Computed values

When Fr2MnI5 [I4mm] is calculated with HSE06, the largest magnitude of the magnetisation integrated over one Mn-centred atomic sphere is 4.26 μ_B.

We ran r2SCAN on La3NiPt2ZnSn2 [Amm2] (remark: metallic, and in good metals electrons carry most of the heat) and found that its Pugh's ratio B/G is 2.52, its longitudinal wave velocity is 3.81 km s⁻¹, its vt is 1.94 km s⁻¹, its average sound velocity is 2.17 km s⁻¹, its θ_Debye is 229 K and its amorphous limit of the lattice thermal conductivity is 0.53 W m⁻¹ K⁻¹.